DFT results

Crystal	System	Method	Result
hcp elemental magnesium	(10-10) surface, slab thickness = 16.5 Å	DFT-PBEsol	N(E) within ~0.2 eV of EF 0.490 states/eV per atom
ScAg2	slab cut parallel to the (001) plane, ≈14-Å-thick layer	DFT-r2SCAN	work function 4.43 eV